{"compound": "InGa2B3N3P3", "space_group": "P31m", "method": "DFT (PBE)", "crystal density [g cm⁻³]": 4.601, "average nearest-neighbor distance ⟨dNN⟩ [Å]": 1.801, "a [Å]": 5.655, "length of lattice vector c [Å]": 5.494, "mean separation ⟨d⟩ between indium and its 3 closest neighbors [Å]": 2.181, "mean separation ⟨d⟩ between gallium and its 3 closest neighbors [Å]": 1.968}
{"compound": "GaAl3ZnCdO8", "space_group": "P-1", "method": "DFT (PBE)", "crystal density [g cm⁻³]": 5.101, "average nearest-neighbor distance ⟨dNN⟩ [Å]": 1.892, "a [Å]": 5.851, "b lattice parameter [Å]": 5.884, "length of lattice vector c [Å]": 5.941, "mean separation ⟨d⟩ between gallium and its 4 closest neighbors [Å]": 2.025}